Task: estimate the PBEsol result for the (001) surface of LiUN2 [I41/amd] (5.5 Å film).
Answer: theoretical E_gap 0.00 eV

Task: estimate the HSE06 result for Ac4 Cu4 O4 S3 Se1 [I4mm].
Answer: E_f -2.20 eV/atom

Q: What does HSE06 give for a (11-20) slab of intermetallic TiAgIn [P6_3/mmc] (9.3 Å thick film)?
A: The average DOS within approximately ±0.2 eV of the Fermi level is 0.710 states/eV per atom.

Task: estimate the SOGGA11 result for In2Sb4S8ClF [Cm] (remark: doubtful: it includes the strain energy of another functional's geometry).
Answer: mixing energy relative to InSb2S4F and InSb2S4Cl in the C2/m structure -4.754 meV per atom

Q: What does PBEsol give for intermetallic ReFe [Pmma]?
A: The a is 4.158 Å, the lattice parameter b is 2.630 Å, the c-axis lattice parameter is 4.458 Å, the theoretical density is 16.49 g cm⁻³, the mean nearest-neighbour distance is 2.547 Å and the average distance d_avg from Re to the 12 nearest atoms is 2.588 Å.

Task: estimate the r²SCAN result for ordered Zr3In0.75Ga0.25 [P4/mmm].
Answer: a 4.437 Å and c-axis lattice parameter 17.72 Å

Q: What does r²SCAN+rVV10 give for intermetallic Ti6Ni3AgAl2 [I4mm]?
A: The average volume per atom is 14.7 Å^3/atom.

Task: estimate the HSE06 result for a (100) slab of ordered Mg0.4Cd0.6Te [C2] (15.3 Å thick film).
Answer: ionization potential 5.75 eV

Q: What does PBEsol give for a (110) slab of intermetallic AuSn [P4/mmm] (9.7 Å thick film)?
A: The surface energy is 0.49 J m⁻².

Q: What does r²SCAN give for the neutral point defect V_{W} in D019 WIr3 (Ir-rich limit, 24-atom supercell)?
A: The defect formation enthalpy ΔH_f is 1.19 eV.

Task: estimate the PBEsol result for Ca1 Rb2 S1 Se3 Zn2 [Cm] (remark: doubtful).
Answer: reciprocal of the direction-averaged inverse hole effective mass 0.733 m_e

Task: estimate the r²SCAN+SOC result for the neutral point defect V_{Lu} (8-fold site) in intermetallic Lu5Rh3 [P6_3/mcm] (32 atoms/cell).
Answer: average DOS within approximately ±0.4 eV of the Fermi level 0.585 states/eV per atom

Q: What does r²SCAN give for a neutral Ag vacancy in AgCuPS4 [I-4] (35-atom cell, from the pure elements)?
A: The defect formation enthalpy ΔH_f is 1.18 eV.

Q: What does PBEsol give for PbFe2HfO6 (lead iron hafnium oxide) [Pmn2_1] (remark: not the ground state; doubtful)?
A: The lowest optical phonon frequency at Γ (imaginary shown as negative) is -207.9 cm⁻¹.

Q: What does r²SCAN give for Co5Se8 (cobalt selenide) [F-43m]?
A: The average DOS within approximately ±0.4 eV of the Fermi level is 0.562 states/eV per atom.

Task: estimate the vdW-DF-cx result for Ga substituting for Sn in Ta2V3Sn [P63/mmc] (25% Ga).
Answer: average DOS within approximately ±0.4 eV of the Fermi level 1.091 states/eV per atom